Computed values

Within rev-vdW-DF2//r2SCAN+rVV10, the reaction Co* + SiF4(g) → [1 Si in Co's place, with 2 F adsorbed]* + CoF2(g) at a top Co atom (originally bonded to 5 O) on bare (100) facet of CoO (in-plane supercell area: 1.42 nm2) (remark: not checked against measurements; its electronic state is in doubt) is found to have a reaction energy for the conversion step of 1.90 eV.